ZrNb2MoS8 [P3m1], neutral S vacancy (site 6 of 8), 36-atom cell by PBEsol+DMFT => largest long-lived d-shell local moment in the paramagnetic state 0.454 μB, maximum short-time (τ = 0) d-shell moment 1.816 μB